Calculated properties

crystal; symmetry; theory; computed min. direct gap [eV]; density ρ [g/cc]; signed distance to the hull of all other phases (positive above) [meV/atom]
NaSbF₆ (sodium hexafluoroantimonate(V)); P312, trigonal; HSE; 7.84; 3.46; 13